Simulation summary

| compound | case | method | remark | result |
|---|---|---|---|---|
| single carbon atom on an unsupported h-BN monolayer missing one boron atom | where the atom lands | r2SCAN+rVV10 | - | ω$_{max}$ of the guest (harmonic, fixed sheet) 1106 1/cm; 2nd highest harmonic normal-mode frequency of the guest with all host atoms fixed 1105 1/cm; 3rd highest guest harmonic frequency in the rigid-membrane approximation 409 1/cm |
| tetragonal P42/nmc ZrO$_{2}$ co-doped with Ga on 12.5% of cation sites and F on 6.25% of anion sites | 0 GPa, Zr$_{28}$Ga$_{4}$O$_{60}$F$_{4}$ quasirandom supercell, single configuration | r2SCAN+rVV10 | the tetragonal cell is distorted, and is tetragonal only on average | mean Z* of Ga 3.35 e; mean Z* of Zr 5.30 e; mean Z* of O -2.59 e; mean Z* of F -1.57 e |